Computed values

Within PBEsol, one adsorbed manganese atom at a step with a triangular microfacet (B type) on the (0001) surface of magnesium (remark: the same calculation in r2SCAN+rVV10 missed its lab check on metal adatoms) is found to have a step-foot adsorption energy, E_ads = E(slab+atom) − E(slab) − E(atom) of -2.542 eV.
Within RPBE, an isolated Fe adatom at the A-type step (square microfacet) of Pt(111) (remark: the same calculation in r2SCAN+rVV10 missed its lab check on metal adatoms) is found to have a step-foot adsorption energy, E_ads = E(slab+atom) − E(slab) − E(atom) of -4.668 eV.
one adsorbed indium atom at a step with a triangular microfacet (B type) on the (111) surface of palladium was studied in RPBE (remark: the same calculation in r2SCAN+rVV10 missed its lab check on metal adatoms; the slab's magnetism may be an artefact), where its step-foot adsorption energy, E_ads = E(slab+atom) − E(slab) − E(atom) equals -3.627 eV.
Within PBEsol, one adsorbed titanium atom at a step with a triangular microfacet (B type) on the (111) surface of silver (remark: the same calculation in r2SCAN+rVV10 missed its lab check on metal adatoms; the adatom is metastable, as it's lower once it enters or rearranges the surface) is found to have a step-foot adsorption energy, E_ads = E(slab+atom) − E(slab) − E(atom) of -4.055 eV.
an isolated Cr adatom at the A-type step (square microfacet) of Au(111) was studied in PBEsol (remark: the same calculation in r2SCAN+rVV10 missed its lab check on metal adatoms), where its step-foot adsorption energy, E_ads = E(slab+atom) − E(slab) − E(atom) equals -3.517 eV.